P63/mmc C(0001) on I4/mmm Bi2O2Se(112)
functional: r2SCAN+rVV10 with HSE06 band edges
remark: this method failed a lab check: a barrier's change between two metals on one substrate
n-SBH: 0.29 eV

W contact to AlGaAs2(001)
functional: r2SCAN with HSE06 band edges
remark: this method failed a lab check: a barrier's change between two contacts on one III–V crystal; this method failed a lab check: a barrier's change between two nitrides or other such compounds on Si or Ge
n-SBH: 0.84 eV
p-SBH: 0.90 eV

VNi3(001) (I4/mmm)/ZnSb(100) (Pbca)
functional: r2SCAN+rVV10 with HSE06 band edges
remark: this method failed a lab check: a barrier's change between two metals on one substrate
n-SBH: 0.29 eV
p-SBH: 0.28 eV

1L-BiOBr contacted by Pt(111)
functional: r2SCAN+rVV10 with HSE06 band edges
remark: this method failed a lab check: a barrier's change between two contacts, against spectra
n-SBH: 0.055 eV

LaScO3(010) (orthorhombic perovskite structure) with a Ti(0001) overlayer
functional: r2SCAN+rVV10 with HSE06 band edges
n-SBH: 1.99 eV

Pbcn Mo2C(010) on F-43m AlP(110)
functional: r2SCAN+rVV10 with HSE06 band edges
remark: this method failed a lab check: a barrier's change between two metals on one substrate
n-SBH: 0.79 eV
p-SBH: 1.48 eV

Ta on InGaAs2(110)
functional: r2SCAN with HSE06 band edges
remark: this method failed a lab check: a barrier's change between two contacts on one III–V crystal; this method failed a lab check: a barrier's change between two nitrides or other such compounds on Si or Ge
n-SBH: 0.10 eV
p-SBH: 0.42 eV

1L-Bi2Te3 contacted by TaC(100)
functional: r2SCAN+rVV10 with HSE06 band edges
remark: this method failed a lab check: a barrier's change between two contacts, against spectra
n-SBH: -1.045 eV
p-SBH: 1.482 eV

TaN(10-11) (P-6m2)/PbCl2(001) (Pnma)
functional: r2SCAN+rVV10 with HSE06 band edges
remark: this method failed a lab check: a barrier's change between two metals on one substrate
n-SBH: 0.56 eV

Co2FeAl(110) (Fm-3m)/Bi2In4S9(001) (P21/m)
functional: r2SCAN+rVV10 with HSE06 band edges
remark: this method failed a lab check: a barrier's change between two metals on one substrate
n-SBH: 0.36 eV

TaP(001) (I41md)/Ge(111) (Fd-3m)
functional: r2SCAN+rVV10 with HSE06 band edges
remark: this method failed a lab check: a barrier's change between two metals on one substrate
n-SBH: 0.78 eV
p-SBH: -0.11 eV

Co2Al9(001) (P21/c)/SiC(100) (F-43m)
functional: r2SCAN+rVV10 with HSE06 band edges
remark: this method failed a lab check: a barrier's change between two metals on one substrate
n-SBH: 1.05 eV
p-SBH: 1.18 eV

AlPO4(10−12) (berlinite structure) with an Al(111) overlayer
functional: r2SCAN+rVV10 with HSE06 band edges
n-SBH: 2.53 eV

1L-Bi2Se3 contacted by Bi(0001)
functional: r2SCAN+rVV10 with HSE06 band edges
remark: this method failed a lab check: a barrier's change between two contacts, against spectra
n-SBH: -0.827 eV

Sc3InN(100) (Pm-3m)/CaAgAs(10-10) (P-62m)
functional: r2SCAN+rVV10 with HSE06 band edges
remark: this method failed a lab check: a barrier's change between two metals on one substrate
n-SBH: -0.15 eV
p-SBH: 0.21 eV

Ti2AlN(0001) (P63/mmc)/MgSc2S4(100) (Fd-3m)
functional: r2SCAN+rVV10 with HSE06 band edges
remark: this method failed a lab check: a barrier's change between two metals on one substrate
n-SBH: 0.13 eV

RhO2 contact to InAlP2(001)
functional: r2SCAN with HSE06 band edges
remark: this method failed its lab check
n-SBH: 1.59 eV
p-SBH: 0.64 eV

CuS(0001) (P63/mmc)/Mg4Nb2O9(0001) (P-3c1)
functional: r2SCAN+rVV10 with HSE06 band edges
remark: this method failed a lab check: a barrier's change between two metals on one substrate
n-SBH: 3.68 eV
p-SBH: 1.56 eV

1L-BiOI contacted by TiS2
functional: r2SCAN+rVV10 with HSE06 band edges
remark: this method failed a lab check: a barrier's change between two contacts, against spectra
n-SBH: 0.932 eV

NbIr3 on In2AsP(001)
functional: r2SCAN with HSE06 band edges
remark: this method failed its lab check
n-SBH: 0.07 eV
p-SBH: 0.68 eV

amorphous Ti1O1.71N0.19 on InGaP2
functional: r2SCAN with hybrid band edges
remark: a learned potential made the glass; this method failed its lab check
conduction band lineup (insulator measured from the semiconductor): 0.478 eV

Rh contact to Cd2SeTe(110)
functional: r2SCAN with HSE06 band edges
remark: this method failed a lab check: a barrier's change between two contacts on one III–V crystal; this method failed a lab check: a barrier's change between two nitrides or other such compounds on Si or Ge
n-SBH: -0.15 eV
p-SBH: 1.25 eV

In(101) (I4/mmm)/Bi2O3(010) (P21/c)
functional: r2SCAN+rVV10 with HSE06 band edges
remark: this method failed a lab check: a barrier's change between two metals on one substrate
n-SBH: 0.43 eV

1L-BiOBr contacted by Ir(111)
functional: r2SCAN+rVV10 with HSE06 band edges
remark: this method failed a lab check: a barrier's change between two contacts, against spectra
n-SBH: -0.057 eV